Calculated properties

PBEsol predicts that Li2CaSiO4 (space group P3121) (+2.4% uniaxial strain along [0001], other dimensions held) has a mean electron effective mass of 0.60 electron masses.

RPBE predicts that Sn₂HfRuO₆ (space group P4/mmm, No. 123) has a net magnetic moment of 0.2 μB per atom.

PBE gives PdNi₆Cu₂Sn₃ (space group P3̄m1, No. 164) (under 6 GPa pressure) a volume of 13 Å³ per atom.

PBEsol gives Ti4Ge3C (space group P-43m) a theoretical band gap of 0.0 eV.